Calculated properties

formula; case; method; remark; result
gaseous Mo(CO)2(N2); name: dicarbonyl(dinitrogen)molybdenum; PBE0-D3(BJ)//ωB97X-D3(BJ); -; vertical IE 7.81 eV
gaseous SiEtF3; name: ethyltrifluorosilane; ωB97M-V//ωB97X-D3(BJ); not checked against measurements; "vertical IE 12.00 eV; IP_ad 10.80 eV"
gaseous V(NMe2)4; name: tetrakis(dimethylamido)vanadium; PBE0-D3(BJ)//ωB97X-D3(BJ); not checked against measurements; "vertical IE 6.67 eV; IP_ad 5.92 eV; adiabatic electron affinity 0.49 eV; VDE (anion) 1.00 eV"
gaseous RhCp(C2H4)(CO); name: carbonyl(cyclopentadienyl)(ethylene)rhodium; PBE0-D3(BJ)//ωB97X-D3(BJ); not checked against measurements; "vertical IE 7.46 eV; IP_ad 7.09 eV; adiabatic electron affinity 0.18 eV; VDE (anion) 0.89 eV"
gaseous HfCl3(OCH2CF3); name: trichloro(2,2,2-trifluoroethoxo)hafnium; PBE0-D3(BJ)//ωB97X-D3(BJ); not checked against measurements; "vertical IE 11.12 eV; AIE (cation rearranges) 10.56 eV; VEA 0.19 eV; adiabatic electron affinity 0.91 eV; VDE (anion) 2.46 eV"
gaseous AlHEt2; name: diethylhydridoaluminium; PBE0-D3(BJ)//ωB97X-D3(BJ); -; "vertical IE 8.96 eV; IP_ad 8.34 eV"
gaseous GaPhCl2; name: dichloro(phenyl)gallium; r²SCAN-D4//ωB97X-D3(BJ); not checked against measurements; "vertical IE 9.49 eV; IP_ad 9.24 eV; VEA 0.51 eV; adiabatic electron affinity 1.38 eV; VDE (anion) 2.51 eV"
gaseous RuClBr; name: bromochlororuthenium; ωB97M-V//ωB97X-D3(BJ); not checked against measurements; "vertical IE 10.08 eV; IP_ad 9.59 eV; VEA 2.73 eV; adiabatic electron affinity 2.82 eV; VDE (anion) 2.87 eV"
gaseous Co(SiH3); name: (silyl)cobalt; B2GP-PLYP-D3(BJ)//ωB97X-D3(BJ); not checked against measurements; "vertical IE 8.10 eV; IP_ad 7.87 eV"
gaseous HMe-amd; name: N,N'-dimethylacetamidine; B2GP-PLYP-D3(BJ)//ωB97X-D3(BJ); -; "vertical IE 8.31 eV; IP_ad 7.84 eV"
gaseous Ge(OMe); name: methoxogermanium; ωB97M-V//ωB97X-D3(BJ); not checked against measurements; "vertical IE 6.83 eV; IP_ad 6.41 eV; VEA 0.43 eV; adiabatic electron affinity 0.62 eV; VDE (anion) 0.75 eV"
gaseous CoBr(CO)2; name: bromodicarbonylcobalt; r²SCAN-D4//ωB97X-D3(BJ); not checked against measurements; "vertical IE 9.00 eV; IP_ad 8.99 eV; VEA 1.69 eV; adiabatic electron affinity 2.24 eV; VDE (anion) 2.32 eV"
gaseous GeH2Br; name: bromogermyl radical; PBE0-D3(BJ)//ωB97X-D3(BJ); not checked against measurements; "vertical IE 8.79 eV; IP_ad 7.90 eV; VEA 1.54 eV; adiabatic electron affinity 2.33 eV; VDE (anion) 2.90 eV"
gaseous B(OMe)2; name: dimethoxoboron; B2GP-PLYP-D3(BJ)//ωB97X-D3(BJ); not checked against measurements; "vertical IE 7.82 eV; IP_ad 5.93 eV; VEA 0.08 eV; adiabatic electron affinity 0.35 eV; VDE (anion) 0.70 eV"
gaseous AlMe2(CF3); name: dimethyl(trifluoromethyl)aluminium; r²SCAN-D4//ωB97X-D3(BJ); this method's mean absolute error is over its lab check's limit; vertical IE 10.02 eV
gaseous LaF3; name: lanthanum trifluoride; B2GP-PLYP-D3(BJ)//ωB97X-D3(BJ); an electronic state is unsure; vertical IE 13.28 eV